With r2SCAN+rVV10, we obtain for the band of the O-H stretch of hydrogen-bonded OH bonded to Si (the lower in wavenumber of 2 such; one mode per cell) at the reacting site after the step Hf-O-H* + ZnEt2 → Hf-O-ZnEt* + C2H6 (earlier: HfCl4 binds at O-H and loses Cl as HCl, then H2O replaces the grafted group's Cl with OH, releasing HCl (three times)) on hydroxylated α-cristobalite SiO₂(101) (single silanols, 4.9 OH/nm²) (1.6 nm² per periodic cell) (remark: not checked against measurements; the product may have lower forms) an infrared intensity (per cell, field normal to the surface) of 340 km/mol.